* AgAl9CuIr in P4mm, (001)-plane biaxial strain: +1.5%: PBE (remark: doubtful) strain energy 3.340 meV per atom
* Al4NbRu5 in P4/m, sheared by +1.5% between the [110] and [001] axes: CHGNet 0.3.0 (machine-learned potential) strain energy 0.439 meV per atom, shear component of the stress tensor 0.659 GPa
* C2Fe3Ni3 in C2, under uniaxial strain of -4.5% in the [001] direction, other dimensions fixed: PET-OMat-S (machine-learned potential) strain energy 21.33 meV per atom, σ_uniaxial (tensile > 0) -16.13 GPa
* BCa3N3 in P4/mmm, uniaxial strain ε = +1.5% along [100]: PET-OMat-S (machine-learned potential) strain energy 1.375 meV per atom, σ_uniaxial (tensile > 0) 2.038 GPa
* BSi2Ti6 in P-62m, sheared by +3% between the [1-100] and [0001] axes: PET-OMAD-S (machine-learned potential) strain energy 4.293 meV per atom, shear component of the stress tensor 3.214 GPa
* Be3HgS2Se2 in Pmm2, (010)-plane biaxial strain: -2%: r2SCAN strain energy 7.882 meV per atom, average in-plane stress (tensile positive) -3.425 GPa
* MnFeNi2P2 in Pmn21, +1% biaxial strain in the (001) plane: PET-OMat-S (machine-learned potential) strain energy 1.803 meV per atom, average in-plane stress (tensile positive) 2.585 GPa
* Si4TiZr in F222, (010)-plane biaxial strain: +1.6%, cell clamped out of plane: PET-OMat-S (machine-learned potential) strain energy 8.675 meV per atom, average in-plane stress (tensile positive) 5.350 GPa
* MgO4Zn3 in P3m1, uniaxial strain ε = +2% along [0001]: PET-MAD-S 1.6 (machine-learned potential) strain energy 2.106 meV per atom, σ_uniaxial (tensile > 0) 2.924 GPa
* cubic titanium carbide, (001)-plane biaxial strain: +1.5%: GFN1-xTB (tight binding) strain energy 6.656 meV per atom, average in-plane stress (tensile positive) 6.930 GPa
* GaIn2Sb3 in Cc, (010)-plane biaxial strain: -1%: PET-OMat-S+D3(BJ) (machine-learned potential) strain energy 1.723 meV per atom, average in-plane stress (tensile positive) -0.842 GPa
* antiperovskite Cr3GaN, (001)-plane biaxial strain: +2%: PET-OMat-S (machine-learned potential) strain energy 9.538 meV per atom, average in-plane stress (tensile positive) 6.390 GPa